{"formula": "MgAlSbTe(210) slab", "sg": "Pna2_1", "xc": "r2SCAN meta-GGA", "surface energy [J/m2]": 0.4}
{"formula": "CuAu-ordered Ga0.5Al0.5N", "case": "temperature: 300", "xc": "r2SCAN meta-GGA", "largest principal value of the r2SCAN BTE lattice thermal conductivity tensor at 300 K [W/mK]": 158.42, "direction-averaged phonon thermal conductivity of the isotopically pure crystal at 300 K from the Boltzmann transport equation with r2SCAN [W/mK]": 154.71, "four-phonon scattering fraction for heat-carrying modes at 300 K from the Boltzmann transport equation with r2SCAN [%]": 2.1, "mean free path above which phonons carry half of the heat at 300 K (Boltzmann transport, r²SCAN) [nm]": 326.2, "lattice thermal conductivity along the a axis at 300 K from the Boltzmann transport equation with r2SCAN [W/mK]": 158.42, "lattice thermal cond. κ_latt ∥ b (T = 300 K, r2SCAN, Boltzmann eq.) [W/mK]": 158.42}